- Cd2PI in P3m1, (11-20) surface, 8.7 Å film: PBEsol E_vac − E_CBM 3.94 eV